{"compound": "Ti3W3Al2C4", "space_group": "P-3m1", "system": "Ta substituting for Ti (3-fold site), 1 in 12", "method": "PET-OMAD-S (machine-learned potential)", "substitution energy [eV]": 0.76}
{"compound": "monoclinic PbSn₃Pd₈Ge₄", "space_group": "Cm", "method": "PET-OMAD-S (machine-learned potential)", "volume [Å³ per atom]": 17.5}
{"compound": "tetragonal TiLaKO₄", "space_group": "P4/nmm", "system": "(100) facet, 3.8 Å slab", "method": "r2SCAN+rVV10", "surface energy [J/m²]": 0.95}
{"compound": "orthorhombic Mo₂WSi₆", "space_group": "C222", "system": "neutral V_Mo, 36-atom supercell, elemental reference states", "method": "DFT (PBEsol)", "formation energy [eV]": 3.06}
{"compound": "monoclinic Zr₂HfS₆", "space_group": "C2/m", "system": "Sb_Zr, doped with 25% antimony", "method": "PBE+D3(BJ)", "lattice constant a [Å]": 13.09, "lattice constant b [Å]": 3.648, "lattice constant c [Å]": 8.513, "mean distance from the doped site to its 6 nearest neighbours [Å]": 2.591, "change in volume per atom [%]": 1.474}
{"compound": "rocksalt hafnium mononitride", "method": "r2SCAN+SOC", "density of states within about 0.2 eV of the Fermi level [states/eV per atom]": 0.298, "mean Fermi velocity [10⁵ m/s]": 10.84}
{"compound": "BiSbI6", "space_group": "P312", "system": "sheet, 3 layers", "method": "MACE-MPA-0+D3(BJ) (machine-learned potential)", "cleavage energy [J/m²]": 0.20}
{"compound": "hexagonal AlTi₂Hf₂N₃", "space_group": "P6₃/mmc", "method": "r2SCAN meta-GGA", "lattice constant a [Å]": 3.101, "lattice constant c [Å]": 23.98}
{"compound": "SiC", "space_group": "I4/mmm", "system": "B substituting for C, under +2% of biaxial strain in the (001) plane, 1 in 16", "method": "DFT (PBEsol)", "density of states within about 0.4 eV of the Fermi level [states/eV per atom]": 0.174}
{"compound": "PdZnAl", "space_group": "F-43m", "system": "(110) surface, 4.1 Å film", "method": "DFT (PBEsol)", "remark": "doubtful", "density of states within about 0.2 eV of the Fermi level [states/eV per atom]": 0.381}
{"compound": "rhombohedral Al₃Ga₄As₇", "space_group": "R3m", "system": "neutral V_Ga (site 3 of 4), 56-atom supercell", "method": "r2SCAN meta-GGA", "mean outward shift of the defect site's first shell of neighbours [Å]": -0.155, "largest shift of a host atom [Å]": 0.228}
{"compound": "rhombohedral AlInSc₂N₄", "space_group": "R3̄m", "system": "neutral Sc_In, 32-atom supercell, elemental reference states", "method": "DFT (PBEsol)", "formation energy [eV]": -4.66}